First-principles data

## clean Ru(0001) versus NH2/NH3-terminated AlN(0001) (3:1 ratio, all topmost Al atoms capped), initial uptake of tricarbonyl(trimethylenemethane)ruthenium after the inhibitor butylphosphonic acid (100 Pa; a full layer wherever it stays), p_precursor = 10 Pa
transition-state theory on rev-vdW-DF2//r2SCAN+rVV10 (no better than guessing on published processes) results
remark: this method missed its lab check on sticking probabilities; first steps on ideal surfaces, not a film's selectivity; this approach missed its lab check on selectivity; uptake on AlN may be too low; uptake on Ru(0001) is rough
lg of the substrate-to-substrate uptake rate ratio, Ru(0001) divided by AlN, T = 150 °C: -50.8
lg of the substrate-to-substrate uptake rate ratio, Ru(0001) divided by AlN, T = 250 °C: -41.3